clean (110)-oriented RuAl surface, C atom (bonded to H and 2 C, and to Ru of the surface; one of 4 alike) of intact adsorbed (benzene)(1,3-cyclohexadiene)ruthenium, θ = 1.00 nm⁻² by RPBE ΔSCF on r2SCAN+rVV10 geometries (remark: not checked against measurements; partly dissociated, with a bond stretched by over 18%; at best metastable, as a reacted form is lower) => core-level C 1s binding-energy shift (relative to C bonded to H, 2 C and Ru in gaseous Ru(C6H6)(chd), a weighted mean over 8 such atoms, after adding the adsorbate-free surface's work function) -1.26 eV